Calculated properties

| Formula | Space group | System | Method | Remark | Result |
|---|---|---|---|---|---|
| an adlayer of atomic Si on Pt(111) | - | 1.29 nm² cell | rev-vdW-DF2 | - | φ (coverage 0.8 nm⁻²) 5.72 eV; Bader net charge per adsorbed species (mean) at 0.8/nm² 1.17 e; φ (coverage 2.3 nm⁻²) 5.37 eV; Bader net charge per adsorbed species (mean) at 2.3/nm² 1.14 e; φ (coverage 4.7 nm⁻²) 5.08 eV; Bader net charge per adsorbed species (mean) at 4.7/nm² 1.10 e |
| (112) facet of tetragonal WSi2, Si-terminated, with adsorbed NH2 | - | supercell area of 1.24 nm² | rev-vdW-DF2 | the surface itself rearranges | φ (coverage 13.7 nm⁻²) 2.30 eV; Bader net charge per adsorbed species (mean) at 13.7/nm² -0.77 e; φ (coverage 16.1 nm⁻²) 2.32 eV; Bader net charge per adsorbed species (mean) at 16.1/nm² -0.76 e |
| Ti/C49-TiSi2(021) (atomic adlayer, Si-terminated substrate, a < c < b) | - | supercell area of 1.36 nm² | rev-vdW-DF2 | the surface itself rearranges; lies above a mixture of thinner and denser layers in rev-vdW-DF2 | φ (coverage 7.4 nm⁻²) 3.52 eV; Bader net charge per adsorbed species (mean) at 7.4/nm² 0.93 e |
| cyclopentadienyl adsorbates on ruthenium (0001) | - | supercell area of 1.59 nm² | rev-vdW-DF2 | - | φ (coverage 0.6 nm⁻²) 4.74 eV; Bader net charge per adsorbed species (mean) at 0.6/nm² -0.31 e; φ (coverage 1.3 nm⁻²) 4.33 eV; Bader net charge per adsorbed species (mean) at 1.3/nm² -0.36 e; φ (coverage 1.9 nm⁻²) 3.97 eV; Bader net charge per adsorbed species (mean) at 1.9/nm² -0.41 e |
| NH2 adlayer on the Al-terminated Al3Ta(110) surface | - | supercell area of 1.4 nm² | rev-vdW-DF2 | the surface itself rearranges | φ (coverage 8.6 nm⁻²) 2.52 eV; φ (coverage 11.5 nm⁻²) 2.51 eV; Bader net charge per adsorbed species (mean) at 11.5/nm² -0.90 e; φ (coverage 12.9 nm⁻²) 2.69 eV; Bader net charge per adsorbed species (mean) at 12.9/nm² -0.88 e |
| CuAl2 | I4/mcm | isolated 0.99 nm thick (110) slab, 9-atomic-layer slab with two Al-terminated surfaces, each cleaved 1.35 Å above the underlying Al layer, top side carrying an ordered H adlayer of 4.9 × 10¹⁴ atoms/cm² | RPBE on rescaled r²SCAN geometries | this method missed its lab check on elements' work functions | average work function of the top and bottom surfaces 4.24 eV |
| pseudomorphic Ir on Re(0001) | - | 2 monolayers | r²SCAN+rVV10 | - | workfunction 5.78 eV; nearest-neighbour distance between first-layer atoms and substrate Re atoms 2.66 Å; Bader partial charge per atom in the first layer -0.17 e; abs(μ_spin) per atom (Hirshfeld, top layer) 0.32 μB; d-band center of the topmost atomic layer (EF = 0) -2.10 eV |
| molybdenum (111) surface with adsorbed CH3 | - | supercell area of 1.2 nm² | rev-vdW-DF2 | - | φ (coverage 7.5 nm⁻²) 3.88 eV; Bader net charge per adsorbed species (mean) at 7.5/nm² -0.49 e; φ (coverage 9.2 nm⁻²) 4.30 eV; Bader net charge per adsorbed species (mean) at 9.2/nm² -0.45 e; φ (coverage 10.0 nm⁻²) 4.35 eV; Bader net charge per adsorbed species (mean) at 10.0/nm² -0.44 e |
| C2H5 on Al3Sc(111) with mixed Al/Sc termination | - | supercell area of 1.16 nm² | rev-vdW-DF2 | at best metastable in rev-vdW-DF2; a forced packing, past saturation | φ (coverage 12.1 nm⁻²) 3.65 eV; Bader net charge per adsorbed species (mean) at 12.1/nm² -0.67 e |
| pseudomorphic iron on silver (110) | - | 2 monolayers | r²SCAN+rVV10 | two layers have merged into one denser, buckled layer | workfunction 4.49 eV; nearest-neighbour distance between first-layer atoms and substrate Ag atoms 2.68 Å; Bader partial charge per atom in the first layer 0.12 e; abs(μ_spin) per atom (Hirshfeld, top layer) 3.07 μB; d-band center of the topmost atomic layer (EF = 0) -1.24 eV |
| an adlayer of C2H4 on Si-terminated MnP-type RhSi(011) (axes b < a < c) | - | 1.58 nm² cell | rev-vdW-DF2 | a forced packing, past saturation; lies above a mixture of thinner and denser layers in rev-vdW-DF2 | φ (coverage 5.7 nm⁻²) 4.01 eV; Bader net charge per adsorbed species (mean) at 5.7/nm² -0.67 e |
| an adlayer of chd on Al-terminated RuAl(100) | - | 1.61 nm² cell, chd: 1,3-cyclohexadiene | rev-vdW-DF2 | a forced packing, past saturation | φ (coverage 5.6 nm⁻²) 4.54 eV; Bader net charge per adsorbed species (mean) at 5.6/nm² -1.25 e |